* CaPtGa (P-6m2): HISS density of states within about 0.4 eV of the Fermi level 0.440 states/eV per atom
* Cu2O (Cmcm), (110) surface, 13.1 Å film: DFT-LDA (remark: doubtful: it includes the strain energy of another functional's geometry) surface energy 0.34 J/m2
* BaY2O4 (Cmcm), neutral H interstitial, 28-atom cell, from the pure elements: DFT (r2SCAN) formation energy 2.57 eV
* Ti2Mo3S10 (Cm), nanosheet, 1 layer: rev-vdW-DF2 electron affinity 6.15 eV
* TlCdAsBr6 (P312): DFT (PBEsol) elastic Debye temperature 118.7 K
* BaSr7Ti8O24 (Pm-3m), neutral Sr vacancy (site 3 of 3), 40-atom cell, from the pure elements: DFT (r2SCAN) formation energy 9.63 eV
* Al7N4P3 (Cm), O-for-P substitution (site 3 of 3), 1 in 6: DFT (r2SCAN) lattice constant a 14.67 Å, lattice constant b 3.325 Å, lattice constant c 8.257 Å, change in volume per atom -3.009 %
* La6Au3Cd2Cu10Sn9 (C2), close pair: hybrid DFT (HSE06) density of states within about 0.4 eV of the Fermi level 0.348 states/eV per atom
* Ga3N2P (I-4m2), neutral P vacancy, 30-atom cell: DFT (r2SCAN) mean outward shift of the defect site's first shell of neighbours -0.259 Å, largest shift of a host atom 0.363 Å
* HgZn5Te6 (R3), Sb-for-Te substitution (site 2 of 4), 1 in 12: PET-MAD-S 1.6 (machine-learned potential) substitution energy 1.41 eV
* ordered Cs2S0.5Se0.5 (R-3m), N-for-S substitution, 1 in 4: DFT-LDA net spin moment of the cell 1 μB, largest spin moment on one atom 1.087 μB
* orthorhombic RuB2, Sn-for-Ru substitution, 1 in 8: DFT (r2SCAN) lattice constant a 2.885 Å, lattice constant b 4.707 Å, lattice constant c 4.094 Å, mean distance from the doped site to its 8 nearest neighbours 2.344 Å, change in volume per atom 3.232 %
* ScGa3Al3N7 (Cm), Cd-for-Al substitution (site 2 of 3), 1 in 9: SOGGA (remark: doubtful: it includes the strain energy of another functional's geometry) substitution energy 5.48 eV
* La8Ag2Al (C2/m): SevenNet-0 (machine-learned potential) volume 32.4 Å³/atom
* RuCuO4 (P2_1/c): DFT (PBEsol) elastic Debye temperature 528.1 K
* akimotoite (MgSiO3) (R-3), W substituting for Mg, 1 in 14: hybrid DFT (HSE06) (remark: doubtful: it includes the strain energy of another functional's geometry) substitution energy 8.16 eV
* Mg2Pb2SnS5 (R3m), (11-20)-oriented surface, 3.9 Å film: hybrid DFT (HSE06) mean distance to the nearest neighbour 2.523 Å, distance between the film's outermost nuclei 2.261 Å, shortest distance between two atoms 2.450 Å
* Sr2HfS4 (Pbam), (100)-oriented surface, 10.9 Å film: HSE12s+SOC calculated band gap 2.33 eV
* CoAl2S4 (I4_1/amd), Ge-for-Al substitution, 1 in 8: GAM (remark: not the ground state) net spin moment of the cell 11 μB, largest spin moment on one atom 2.273 μB
* Al3N2P (Cmc2_1): DFT (r2SCAN) lattice constant a 10.13 Å, lattice constant b 5.760 Å, lattice constant c 5.333 Å, density 2.986 g/cm³, mean distance to the nearest neighbour 1.981 Å, mean distance from P to its 4 nearest neighbours 2.340 Å
* Nb3VB4 (Cm): PET-MAD-S 1.6 (machine-learned potential) volume 10.9 Å³/atom
* CoNiGe (P-62m), (10-10)-oriented surface, 11.4 Å film: r²SCAN+rVV10 net magnetic moment 0.47 μB/atom
* Y2MnAsO8 (I-4m2): PET-OMat-S (machine-learned potential) shear modulus (Hill average) 52.79 GPa, Young's modulus (Hill average) 138.2 GPa, elastic constant C11 205.4 GPa, elastic constant C12 40.97 GPa, elastic constant C13 83.14 GPa, elastic constant C33 289.5 GPa
* Sr5Au4Ge (P4/mmm): DFT (r2SCAN) lattice constant a 3.791 Å, lattice constant c 19.34 Å
* AgRh3Pt5 (Fmm2): PBEsol+DMFT calculated band gap 0.00 eV
* Y8InSe4 (I4/m), (101)-oriented surface, 11.3 Å film: hybrid DFT (HSE06) density of states within about 0.2 eV of the Fermi level 0.518 states/eV per atom
* Rb2PdF6 (Fm-3m), (111) surface, 14.8 Å film: r²SCAN+D3(BJ)-ATM ionization energy 7.39 eV
* YCoSn (Pnma): r²SCAN+rVV10 density of states within about 0.4 eV of the Fermi level 0.656 states/eV per atom
* MgCdZnS3 (Cm), neutral S vacancy (next to 2 Cd, 1 Mg and 1 Zn), 36-atom cell, from the pure elements: r²SCAN+D3(BJ)-ATM (remark: doubtful: it includes the strain energy of another functional's geometry) formation energy 3.48 eV
* YPt3As (I4mm): MACE-MPA-0 (machine-learned potential) lowest optical phonon at the zone centre (negative if imaginary) 68.36 cm⁻¹
* WAl, slab model of the (001) surface, about 12 Å thick ({100} on the underlying cubic axes), with Pt for the outermost Al: mTASK density of states within about 0.2 eV of the Fermi level 0.630 states/eV per atom
* CoCu3Sn6 (P2_1/c), (001)-oriented surface, 4.6 Å film: r²SCAN+rVV10 work function 4.44 eV